DFT results

We ran r2SCAN meta-GGA on CoHf₂Sc (Cmcm) and found that its Sc atomic magnetic moment μ(Sc) is 0.10 μB and its Co atomic magnetic moment μ(Co) is 0.07 μB.
When Ti5ZnBi3 (P63/mcm) is calculated with r2SCAN meta-GGA, the electron occupation of the 3d subshell per titanium atom is 3.1, the occupied Ti 3d band center relative to the Fermi level is -1.56 eV, the electron occupation of the 3d subshell per zinc atom is 9.9, the occupied Zn 3d band center relative to the Fermi level is -7.51 eV, the electron occupation of the 6s subshell per bismuth atom is 1.6 and the occupied Bi 6s band center relative to the Fermi level is -12.05 eV.
When Hf3RhN (Cmcm) is calculated with r2SCAN meta-GGA, the unscreened plasma frequency is 3.01 eV, the r.m.s. Fermi speed is 3.58 ×10⁵ m/s, the ρ_0λ product is 20.5 ×10⁻¹⁶ Ω m², the minimum plasma frequency is 2.23 eV, the largest principal plasma frequency is 3.71 eV and the product of bulk resistivity and mean free path (ρ_0λ) along the optimal axis is 13.8 ×10⁻¹⁶ Ω m².
When CdRbCsGe (Amm2) is calculated with r2SCAN meta-GGA, the electron effective mass m_e* along the a direction is 0.33 m₀, the electron effective mass m_e* along the b direction is 0.35 m₀ and the electron effective mass m_e* along the c direction is 0.51 m₀.
When Np₂YLi₃Se₆ (C2/m) is calculated with r2SCAN meta-GGA, the electron occupation of the 4d subshell per yttrium atom is 1.8, the electron occupation of the 6d subshell per neptunium atom is 2.0, the electron occupation of the 5f subshell per neptunium atom is 4.2, the barycentre of the filled part of the Np 5f band referenced to the valence band edge E_v is -0.81 eV, the electron occupation of the 4p subshell per selenium atom is 4.8 and the barycentre of the filled part of the Se 4p band referenced to the valence band edge E_v is -3.07 eV.
We ran r2SCAN meta-GGA on PbK₆F₈ (R3̄) and found that its energy above the ground-state hull is 53 meV per atom, its cohesive energy E_c is 3.80 eV/atom, its theoretical density is 3.51 g/cm^3 and its ΔE_f with SOC is -2.781 eV/atom.
We ran r2SCAN meta-GGA on RuLiNaCl₆ (P3̄1c) and found that its DOS effective mass m_d* of the conduction band is 11 m₀, its N_C (300 K) is 9.4e+20 cm⁻³, its energy difference from the first conduction band to the next with the same spin is 0.00 eV, its hole effective mass is 12 m₀, its density of states effective mass of holes is 7.0 m₀ and its effective density of states in the valence band at 300 K is 4.6e+20 cm⁻³.
We ran r2SCAN+rVV10 on GdSr₃Sb₃ (Cc) and found that its average volume per atom is 33.3 A^3/atom.